First-principles data

compound  theory  remark  log10 of the rate of crossing the barrier through the sheet in s⁻¹ (per opening, from the gas at 1 bar, 25 °C)  log10 of the rate of crossing the barrier through the sheet in s⁻¹ (per opening, from the gas at 1 bar, 400 °C)
one CH4 molecule on free-standing pristine hexagonal bilayer SiO2  transition-state theory on HSE06-D3(BJ) on r²SCAN+rVV10 geometries  not checked against measurements; rough, by a factor of ten or more; no tunnelling  -29.4  -10.1